Crystal	Symmetry	Theory	Average nearest-neighbor distance at the 4-coordinate Ti site [Å]
Cs$_{4}$TiO$_{4}$	C2/m	DFT-r2SCAN	1.901
Ag4TiGeSe2Te4	Cm	DFT-r2SCAN	2.540
Na$_{2}$Li$_{2}$TiS$_{2}$O$_{2}$	C2/m	DFT-HSE06	2.074
YLuTi$_{2}$O$_{7}$	C2	DFT-r2SCAN	1.839